According to r2SCAN meta-GGA, V_Al^{0} in tetragonal AlRu4Sc2Mg (space group P4/mmm, tetragonal) (32-atom supercell) has an average outward breathing displacement of the defect's nearest neighbours of -0.311 angstrom and a maximum displacement of a host atom from its unrelaxed position of 0.343 angstrom.